La2Na2O10Si3 in I4/mmm, tetragonal was studied in DFT-r2SCAN, where its volume equals 10.7 Å³ per atom.
Ba6PbSnO2 in P4/mmm was studied in SevenNet-0 (machine-learned potential), where its energy of formation equals -1.45 eV per atom.
CSiTa2 in Pmmn, orthorhombic (under an applied pressure of 12 GPa) was studied in WC, where its computed band gap equals 0.00 eV.
Within DFT-PBE, Y2LuScO6 in R3 (R3 order with 50% unlike pairs) is found to have a volume of 13.7 Å³ per atom.